## amorphous InGaZnO4 (cooled at 270 K/ps), O atom (bonded to 1 Ga and 2 Zn; 3.65 Å from the defect) at interstitial H (charge +1; as a hydroxyl; nearest metals Zn at 2.3 Å, In at 2.5 Å, Zn at 2.8 Å, In at 2.9 Å and Zn at 3.1 Å)
r²SCAN results
remark: such values missed their lab check; a learned potential made the glass
oxygen-17 quadrupolar coupling C_Q: 4.85 MHz
ηQ: 0.86